harmonic transition-state theory on RPBE//rev-vdW-DF2 gives the elementary step IrH(PF3)2* → Ir(PF3)2* + H* on the Si-terminated (011) surface of IrSi (axes b < a < c) a log10 k_fwd (s⁻¹) at 200 °C of 8.6, a log10 k_fwd (s⁻¹) at 300 °C of 9.4, a log10 k_fwd (s⁻¹) at 400 °C of 10.0 and a common logarithm of the rate constant of the back reaction in s⁻¹ per site, at 300 °C and unit coverages of 11.2.

harmonic transition-state theory on optB88-vdW//rev-vdW-DF2 gives the reaction Ru(C2H5)Cp(CO)2* → RuCp(CO)2* + C2H5* on Ru(10-11) (remark: the same calculation in rev-vdW-DF2 missed its lab check on barriers; further bonds break past the saddle) a log10 k_fwd (s⁻¹) at 200 °C of 7.1, a log10 k_fwd (s⁻¹) at 300 °C of 8.3, a log10 k_fwd (s⁻¹) at 400 °C of 9.1, a common logarithm of the rate constant of the back reaction in s⁻¹ per site, at 300 °C and unit coverages of -4.4 and a log₁₀ of the surface reaction probability per collision from the gas phase at 300 °C of 0.0.

harmonic transition-state theory on RPBE//rev-vdW-DF2 predicts that the reaction TiCpCl3* → Ti(cyclo[CCHCHCHCH])Cl3* + H* on Si-terminated C54-TiSi2(111) precovered with 7.3 CH3 per nm² (1.36 nm² cell) (remark: the surface itself rearranges; the layer rearranges into a lower form than its reference; counts from the reactant's rearranged layer; the top may be too high, as its layer is in a higher form than the reactant's; may include a further rebuilding of the surface; may be too fast, as any rise to the separated fragments isn't counted; the reactant is unbound in this method, so this means little) has a log10 k_fwd (s⁻¹) at 200 °C of -25.4, a log10 k_fwd (s⁻¹) at 300 °C of -18.9 and a log10 k_fwd (s⁻¹) at 400 °C of -14.3.

harmonic transition-state theory on r2SCAN+rVV10//rev-vdW-DF2 gives the elementary step AlH(CH3)2I* + TiI3* → Ti(CH3)I3* + AlH(CH3)I* on the Al-terminated (110) surface of γ-TiAl (remark: the same calculation in rev-vdW-DF2 missed its lab check on barriers; an adsorbate has partly split; the energy of spin polarization is rev-vdW-DF2's; only an estimate, as no saddle converged; the slab's lower magnetic state isn't used) a log10 of the forward rate constant in site⁻¹ s⁻¹ at 200 °C and unit coverages of 10.4, a log10 of the forward rate constant in site⁻¹ s⁻¹ at 300 °C and unit coverages of 10.7 and a log10 of the forward rate constant in site⁻¹ s⁻¹ at 400 °C and unit coverages of 11.0.

harmonic transition-state theory on optB88-vdW//rev-vdW-DF2 predicts that splitting of chemisorbed SiH2CH3 into adsorbed SiHCH3 and a hydrogen adatom on Si-terminated NbSi2(10-12) (remark: the same calculation in rev-vdW-DF2 missed its lab check on barriers; further bonds break past the saddle) has a log10 k_fwd (s⁻¹) at 200 °C of 12.7, a log10 k_fwd (s⁻¹) at 300 °C of 12.8, a log10 k_fwd (s⁻¹) at 400 °C of 12.9 and a common logarithm of the rate constant of the back reaction in s⁻¹ per site, at 300 °C and unit coverages of 9.4.

harmonic transition-state theory on r2SCAN+rVV10//rev-vdW-DF2 predicts that the reaction CH3CH* → CH3C* + H* on Al/Sc-terminated Al3Sc(111) (remark: the same calculation in rev-vdW-DF2 missed its lab check on barriers) has a log10 k_fwd (s⁻¹) at 200 °C of 0.0, a log10 k_fwd (s⁻¹) at 300 °C of 2.4, a log10 k_fwd (s⁻¹) at 400 °C of 4.1 and a common logarithm of the rate constant of the back reaction in s⁻¹ per site, at 300 °C and unit coverages of 6.7.

harmonic transition-state theory on r2SCAN+rVV10//rev-vdW-DF2 predicts that the bimolecular surface reaction of Al(CH3)3Br and MoO2Br adsorbates to Al(CH3)2Br and MoO2(CH3)Br adsorbates on the (110) face of molybdenum (remark: the same calculation in rev-vdW-DF2 missed its lab check on barriers; an adsorbate has partly split; a pose with a barely broken bond is lower; the path may rise further; only an estimate, as no saddle converged; a reactant or product has no intact minimum; further bonds break past the saddle) has a log10 of the forward rate constant in site⁻¹ s⁻¹ at 200 °C and unit coverages of 0.1, a log10 of the forward rate constant in site⁻¹ s⁻¹ at 300 °C and unit coverages of 2.2 and a log10 of the forward rate constant in site⁻¹ s⁻¹ at 400 °C and unit coverages of 3.6.

harmonic transition-state theory on RPBE//rev-vdW-DF2 gives the splitting of adsorbed SiH3N(C(CH3)(NCH3))(CH3) into surface-bound SiH3 and N,N'-dimethylacetamidinate fragments on the NiSi2(111) face terminated by silicon (Me-amd: N,N'-dimethylacetamidinate) (remark: it probably has a faster way to split; the reactant is unbound in this method, so this means little) a log10 k_fwd (s⁻¹) at 200 °C of 7.8, a log10 k_fwd (s⁻¹) at 300 °C of 8.5 and a log10 k_fwd (s⁻¹) at 400 °C of 9.1.